[DFT (PBEsol)] hexagonal LaNbSi3(11-20) surface (No. 194), 9.3 Å thick layer: work function = 4.3 eV
[TASK] LiO3 (Imm2), (010) surface, 12.4 Å film: work function = 6.4 eV
[r2SCAN+SOC] Pt3Cu2In (Cmmm), (010) surface, 12.1 Å film (remark: doubtful: it includes the strain energy of another functional's geometry): surface energy γ = 1.5 J/m2
[vdW-DF-cx] tetragonal MoMnFeAl (No. 99), substitutional vanadium on the Mn site, site fraction 1/8: density of states within about 0.4 eV of the Fermi energy = 0.731 states/eV per atom
[DFT (r2SCAN)] Mg2SiO4 (P-3m1), B substituting for Si, 1 in 6: ΔE_sub = 4.2 eV
[MS0] Ca2SnGeTe4 (P2/m), Sb substituting for Sn, 1 in 4 (remark: doubtful): total spin moment m_s of the cell = 0.000 μB, maximum local spin moment = 0.000 μB
[DFT (r2SCAN)] Ba2Sr8Mg (C2/m), (001) surface, 8.7 Å film: surface energy γ = 0.5 J/m2
[hybrid DFT (HSE06)] monoclinic Hf2Sn2PtSe10 (No. 8), 2D slab, 2L: VBM depth below vacuum = 6.2 eV
[DFT (r2SCAN)] orthorhombic Sn3CSi12 (No. 42): formation energy per atom = 0.2 eV per atom
[MACE-MPA-0 (machine-learned potential)] orthorhombic Ba2CdBi2 (No. 36): lowest optical phonon frequency at Γ (imaginary shown as negative) = 32.00 1/cm
[DFT (r2SCAN)] cubic K2MnH6 (No. 225): compression modulus = 17 GPa
[r2SCAN+D3(BJ)] GeSnS2Te2 (C2/m): density of states within about 0.4 eV of the Fermi energy = 0.388 states/eV per atom
[r2SCAN+SOC] monoclinic La2NiAg (No. 11), neutral La interstitial, 32-atom supercell, elemental reference states (remark: doubtful: it includes the strain energy of another functional's geometry): defect formation enthalpy ΔH_f = 1.4 eV
[hybrid DFT (HSE06)] CeIrAlH2 (P63/mmc) (remark: doubtful: the cells may be in different spin or electronic states, so their differences needn't come from the stated change): density of states within about 0.4 eV of the Fermi energy = 0.523 states/eV per atom, degree of spin polarisation around E_F = 48.45 %, maximum local spin moment = 0.721 μB
[TASK] cubic ordered Mg0.25Hg0.75S (No. 215), substitutional Au on the Mg site, site fraction 1/4: theoretical maximum bandgap in the neighbourhood of the Fermi energy = 0.863 eV, theoretical occupied-unoccupied gap = 0.000 eV
[hybrid DFT (HSE06)] Fe2Ni5 (C2/c), (110) surface, 8.0 Å film: density of states within about 0.2 eV of the Fermi energy = 0.244 states/eV per atom, degree of spin polarisation around E_F = 0.75 %, maximum local spin moment = 3.406 μB